Al3Ga2O8 (C2/m, #12), (100) surface plane, 4.5 Å film; r2SCAN+D3(BJ); near-Fermi-level density of states (DOS, window half-width ≈ 0.2 eV): 0.667 states/eV per atom
FeSbV (P63/mmc, #194); LDA; near-Fermi-level density of states (DOS, window half-width ≈ 0.2 eV): 1.419 states/eV per atom